Calculated properties

Formula & Space group & Method & Result \\
\hline
Er2SiO4Se & Pbcm & r²SCAN & B$_0$ 125 GPa \\
(10$\bar{1}$) Hf$_2$O$_6$Th surface & #12 & r²SCAN & ionization energy 6.77 eV \\